Simulation summary

With B2GP-PLYP-D3(BJ)//ωB97X-D3(BJ), we obtain for the gas-phase dissociative ionization e⁻ + SiMe2(NHSiMe3) → SiMe(NHSiMe3) + CH3⁺ + 2 e⁻ (remark: not checked against measurements) a 0 K thermochemical threshold energy of 11.90 eV.
With PBE0-D3(BJ)//ωB97X-D3(BJ), we obtain for the gas-phase ion-pair formation e⁻ + InH2(NEt2) → InH(NEt2)⁺ + H⁻ + e⁻ (remark: not checked against measurements) a 0 K thermochemical threshold energy of 8.30 eV.
With PBE0-D3(BJ)//ωB97X-D3(BJ), we obtain for the IrF⁺ + CO + 2e⁻ channel in electron ionization of gas-phase IrF(CO) (remark: not checked against measurements) a 0 K thermochemical threshold energy of 12.40 eV.
Calculations on the gas-phase dissociative ionization e⁻ + SiMe(OSiH3) → SiMe + SiH3O⁺ (rearranged) + 2 e⁻ with PBE0-D3(BJ)//ωB97X-D3(BJ) (remark: not checked against measurements) yield a 0 K thermochemical threshold energy of 11.45 eV.
With CCSD(T)//ωB97X-D3(BJ), we obtain for the electron-induced dipolar dissociation of gaseous TaH<sub>2</sub>F into F⁻ and TaH<sub>2</sub>⁺ (remark: not checked against measurements) a 0 K thermochemical threshold energy of 10.92 eV.
With B2GP-PLYP-D3(BJ)//ωB97X-D3(BJ), we obtain for the gas-phase dissociative ionization e⁻ + SrMe2 → SrMe + CH3⁺ + 2 e⁻ (remark: not checked against measurements) a 0 K thermochemical threshold energy of 11.65 eV.
With ωB97M-V//ωB97X-D3(BJ), we obtain for the EI fragmentation LuI + e⁻ → I⁺ + Lu + 2e⁻ in the gas phase (remark: not checked against measurements; includes a large, rough spin-orbit shift; an atom's spin-orbit lowering may be too small) a 0 K thermochemical threshold energy of 14.25 eV.
With ωB97M-V//ωB97X-D3(BJ), we obtain for the dissociation of an isolated GaOF molecule into GaF and O⁻ upon capture of a free electron (remark: not checked against measurements) a 0 K thermochemical threshold energy of 1.16 eV.
With ωB97M-V//ωB97X-D3(BJ), we obtain for the gas-phase dissociative electron attachment e⁻ + GeH2(NMe2) → GeH2 + NMe2⁻ (remark: not checked against measurements) a 0 K thermochemical threshold energy of 1.54 eV.
Calculations on the gas-phase dissociative ionization e⁻ + AsHF2 → AsF2⁺ + H + 2 e⁻ with PBE0-D3(BJ)//ωB97X-D3(BJ) (remark: not checked against measurements) yield a 0 K thermochemical threshold energy of 11.89 eV.
With B2GP-PLYP-D3(BJ)//ωB97X-D3(BJ), we obtain for the gas-phase dissociative electron attachment e⁻ + LaOBr → LaBr + O⁻ (remark: not checked against measurements; a ground state's spin is unsure) a 0 K thermochemical threshold energy of 6.23 eV.
With ωB97M-V//ωB97X-D3(BJ), we obtain for the gas-phase dissociative ionization e⁻ + ReOF2 → ReOF + F⁺ + 2 e⁻ (remark: not checked against measurements) a 0 K thermochemical threshold energy of 22.88 eV.
Calculations on the gas-phase dissociative electron attachment e⁻ + AlH2(SMe) → AlH(SMe)⁻ + H with r²SCAN-D4//ωB97X-D3(BJ) (remark: not checked against measurements) yield a 0 K thermochemical threshold energy of 2.03 eV.
Calculations on the gas-phase ion-pair formation e⁻ + IrCp(CO)(PMe3) → IrCp(CO)⁻ + PMe3⁺ + e⁻ with ωB97M-V//ωB97X-D3(BJ) (remark: not checked against measurements) yield a 0 K thermochemical threshold energy of 9.35 eV.
With r²SCAN-D4//ωB97X-D3(BJ), we obtain for the gas-phase dissociative electron attachment e⁻ + SiFCl → SiF + Cl⁻ (remark: not checked against measurements) a 0 K thermochemical threshold energy of 1.08 eV.
Calculations on the TaOF⁺ + F + 2e⁻ channel in electron ionization of gaseous TaOF<sub>2</sub> with ωB97M-V//ωB97X-D3(BJ) (remark: not checked against measurements) yield a 0 K thermochemical threshold energy of 14.88 eV.
With PBE0-D3(BJ)//ωB97X-D3(BJ), we obtain for the gas-phase ion-pair formation e⁻ + ZnMe(CH2SiMe3) → Zn(CH2SiMe3)⁺ + CH3⁻ + e⁻ (remark: not checked against measurements) a 0 K thermochemical threshold energy of 9.99 eV.
With ωB97M-V//ωB97X-D3(BJ), we obtain for the gas-phase dissociative ionization e⁻ + TiPhCl3 → TiPhCl2 + Cl⁺ + 2 e⁻ (remark: not checked against measurements) a 0 K thermochemical threshold energy of 16.96 eV.
With r²SCAN-D4//ωB97X-D3(BJ), we obtain for the gas-phase dissociative electron attachment e⁻ + RhCp(CO)(NCMe) → Rh(CO)(NCMe)⁻ + Cp (NCMe: acetonitrile) (remark: not checked against measurements) a 0 K thermochemical threshold energy of 2.12 eV.
Calculations on the gas-phase dissociative electron attachment e⁻ + HfCl3(NSi2H6) → HfCl2(NSi2H6) + Cl⁻ with ωB97M-V//ωB97X-D3(BJ) (remark: not checked against measurements) yield a 0 K thermochemical threshold energy of 1.71 eV.
Calculations on the gas-phase dissociative electron attachment e⁻ + InMe2(StBu) → InMe(StBu)⁻ + CH3 with PBE0-D3(BJ)//ωB97X-D3(BJ) (remark: not checked against measurements) yield a 0 K thermochemical threshold energy of 0.77 eV.
With B2GP-PLYP-D3(BJ)//ωB97X-D3(BJ), we obtain for the gas-phase dissociative ionization e⁻ + SiMe2(CF3) → SiMe2⁺ + CF3 + 2 e⁻ (remark: not checked against measurements) a 0 K thermochemical threshold energy of 10.33 eV.
With PBE0-D3(BJ)//ωB97X-D3(BJ), we obtain for dissociative electron capture by gaseous AsOCl<sub>3</sub> to give AsOCl<sub>2</sub>⁻ and atomic chlorine (remark: not checked against measurements) a 0 K thermochemical threshold energy of -1.30 eV.
With PBE0-D3(BJ)//ωB97X-D3(BJ), we obtain for the gas-phase dissociative electron attachment e⁻ + SiEtF → SiEt + F⁻ (remark: not checked against measurements) a 0 K thermochemical threshold energy of 2.87 eV.
Calculations on neutral loss of CH<sub>3</sub> on electron ionization of gas-phase CHF<sub>2</sub>OCH<sub>3</sub> (giving rearranged CHF<sub>2</sub>O⁺ + 2e⁻) (parent molecule: difluoromethyl methyl ether) with CCSD(T)//ωB97X-D3(BJ) yield a 0 K thermochemical threshold energy of 11.28 eV.
Calculations on the gas-phase dipolar dissociation e⁻ + SiH<sub>2</sub>(C<sub>2</sub>H<sub>4</sub>) → SiH<sub>2</sub>⁻ + C<sub>2</sub>H<sub>4</sub>⁺ + e⁻ with B2GP-PLYP-D3(BJ)//ωB97X-D3(BJ) (remark: not checked against measurements) yield a 0 K thermochemical threshold energy of 11.17 eV.
With PBE0-D3(BJ)//ωB97X-D3(BJ), we obtain for the gas-phase dissociative ionization e⁻ + NiCpF → NiCp⁺ + F + 2 e⁻ (remark: not checked against measurements) a 0 K thermochemical threshold energy of 11.93 eV.
Calculations on the gas-phase dissociative electron attachment e⁻ + AlMe(SiH3) → Al(SiH3) + CH3⁻ with B2GP-PLYP-D3(BJ)//ωB97X-D3(BJ) (remark: not checked against measurements) yield a 0 K thermochemical threshold energy of 2.10 eV.
Calculations on the gas-phase ion-pair formation e⁻ + pyrimidine → C4H3N2⁺ (SMILES [c]1cncnc1) + H⁻ + e⁻ with PBE0-D3(BJ)//ωB97X-D3(BJ) (remark: not checked against measurements) yield a 0 K thermochemical threshold energy of 13.11 eV.
With B2GP-PLYP-D3(BJ)//ωB97X-D3(BJ), we obtain for the gas-phase ion-pair formation e⁻ + SbCl2(SMe) → SbCl(SMe)⁺ + Cl⁻ + e⁻ (remark: not checked against measurements) a 0 K thermochemical threshold energy of 7.25 eV.
Calculations on the gas-phase dissociative ionization e⁻ + W(CO)4(OH2) → W(CO)4⁺ + H2O + 2 e⁻ with ωB97M-V//ωB97X-D3(BJ) (remark: not checked against measurements; far from the other functionals) yield a 0 K thermochemical threshold energy of 8.99 eV.
With r²SCAN-D4//ωB97X-D3(BJ), we obtain for the gas-phase dissociative ionization e⁻ + HfCl3(OMe) → HfCl2(OMe)⁺ + Cl + 2 e⁻ (remark: not checked against measurements) a 0 K thermochemical threshold energy of 12.42 eV.